At the MS2 level, zincblende SiGe shows an energy of formation of 0.05 eV per atom.